Compound	Space group	System	Functional	Remark	Result	expt.
trigonal RhPd8B	P-31m	-	DFT (r2SCAN)	-	mean atomic volume 14.2 Å^3/atom	-
monoclinic LiAlSi2O6	C2/c	-	DFT (r2SCAN)	-	mass per unit volume 3.17 g/cm^3; energy above the lowest-energy combination of other phases 7 meV/atom; E_coh 6.18 eV/atom	density = 3.18 g/cm³ (spodumene, single crystal)
orthorhombic MgScRhO4	Imma	ion: Mg, by: vacancy, directions: 1	r2SCAN (on a learned potential's structures, which DFT didn't relax again where its forces were small, with any size correction from that potential's own relaxations)	-	activation energy for magnesium vacancy hopping 0.45 eV	-
cubic Pt6AuSb	Fm-3m	-	r2SCAN+rVV10	-	formation energy per atom -0.09 eV/atom	-
trigonal BaCd2Sb2(0001) surface	P-3m1	-	r2SCAN+rVV10	-	surface energy 0.51 J/m²	-
tetragonal BaCoS2	P4/nmm	-	r2SCAN+rVV10	-	formation energy per atom -1.42 eV/atom	-
homoepitaxial Rh(100) film grown at 520 K and 0.03 ML/s	-	-	DFT-PBE	-	on-terrace diffusion activation energy E_a 0.912 eV; step-edge descent barrier 1.21 eV	-
rhombohedral ErNi3Al9	R32	-	DFT (r2SCAN)	4f moments left out	magnetic moment 0.00 μB per atom	-
cubic RbMgInF6	F-43m	-	DFT (r2SCAN)	-	formation energy per atom -3.23 eV/atom	-
trigonal ScInF6	P312	-	r2SCAN+rVV10	-	mean atomic volume 16.0 Å^3/atom	-
hexagonal BaSn3O4	P-62c	-	DFT (r2SCAN)	-	magnetic moment 0.00 μB per atom	-
cubic LaRhSb(210) surface	F-43m	-	DFT (r2SCAN)	-	surface energy 0.79 J/m²	-
cubic TiVTc2(331) surface	Fm-3m	-	r2SCAN+rVV10	-	surface energy 3.47 J/m²	-
orthorhombic Ni3Al2Si	P212121	-	DFT (r2SCAN)	-	formation energy per atom -0.61 eV/atom	-
tetragonal TiSiS	P4/nmm	face: (0 0 1)	r2SCAN, with faces that a learned potential relaxed and DFT didn't	-	5 nm particle formation energy from slabs optimized with a machine learning potential rather than DFT -0.922 eV/atom	-
ThIrIn	P-62m	(11-21) surface	DFT (r2SCAN)	-	r2SCAN molecular adsorption energy of CH4 -0.21 eV; adsorption energy ΔE_ads of CH4 dissociated into neighboring fragments, calculated with r2SCAN 0.29 eV	-
orthorhombic Mo2MnB4	Immm	-	DFT (r2SCAN)	-	mean atomic volume 9.4 Å^3/atom	-
BaMg2Sb2	P-3m1	-	hybrid DFT (HSE06)	-	magnetic moment 0.00 μB per atom	-
SnO:Na ([Na] = 10^19.6 cm⁻³, growth temperature 400 °C, anion share 1)	-	-	our DFT code (r2SCAN)	an upper limit	log₁₀(compensating charge density/cm⁻³) 12	-
trigonal ThTe2(0001) surface	P-3m1	-	RPBE	-	adsorption energy of atomic hydrogen at the GGA-RPBE level 1.34 eV; RPBE-calculated adsorption energy E_ads for CO -0.01 eV; RPBE adsorption energy difference ΔE_H − ΔE_CO 1.35 eV	-
orthorhombic RbSiN2H	Pca21	-	r2SCAN+rVV10	-	magnetic moment 0.00 μB per atom	-
orthorhombic Er2RhIrGa4	Amm2	-	DFT (r2SCAN)	4f moments left out	magnetic moment 0.00 μB per atom	-
cubic Ti3SnB(310) surface	Pm-3m	-	r2SCAN+rVV10	-	surface energy 2.40 J/m²	-
35 nm of Si with 1×10²¹ cm⁻³ P on 1×10¹⁸ cm⁻³ In, after 0.001 s at 1250 °C	-	-	our DFT code (PBEsol)	-	electrical sheet resistance 131 Ω/sq; active dopant concentration at the surface 42.6 10¹⁹ cm⁻³	-
monoclinic Ba2FeCrO8	P21/m	-	r2SCAN+U	-	mean atomic volume 15.3 Å^3/atom	-
ZnTe:As ([As] = 10^16.15 cm⁻³, growth temperature 800 °C, anion share 0.5)	-	-	our DFT code (r2SCAN)	an upper limit	log₁₀(compensating charge density/cm⁻³) 12	-
orthorhombic ErCoGa2	Cmcm	-	DFT (r2SCAN)	-	mass per unit volume 9.14 g/cm^3; energy above the lowest-energy combination of other phases 33 meV/atom; N(E_F) 0.77 per eV per atom	-
F–Si(NH)–NH–Si(O)–CN dimers	-	-	VASP (PBE, initial state)	-	N 1s BE shift -0.39 eV; Si 2p core-level shift of the right atom 0.82 eV	-
tetragonal Ti2Rh	I4/mmm	-	DFT (r2SCAN)	-	surface energy of the most stable facet and termination 2.29 J/m²; WF of the most easily formed facet in its most stable termination 4.23 eV	-
monoclinic Li3TaO4	P2/c	-	DFT (r2SCAN)	-	mass per unit volume 5.92 g/cm^3; energy above the lowest-energy combination of other phases -25 meV/atom; E_coh 5.70 eV/atom	-
hexagonal EuAgBi(10-12) surface	P63/mmc	-	DFT (r2SCAN)	-	E_a(NH3* dissociation, r2SCAN) 1.31 eV; DFT-r2SCAN reaction barrier for NH3 dissociation starting from the free molecule and clean surface 0.47 eV; adsorption energy ΔE_ads of NH3 dissociated into neighboring fragments, calculated with r2SCAN -0.32 eV; r2SCAN transition-state energy for NH3 dissociation 0.47 eV; r2SCAN molecular adsorption energy of NH3 -0.84 eV	-
orthorhombic LuYTi4Si2	Amm2	-	DFT (r2SCAN)	-	mass per unit volume 5.47 g/cm^3; energy above the lowest-energy combination of other phases 23 meV/atom; E_coh 5.09 eV/atom; N(E_F) 0.69 per eV per atom	-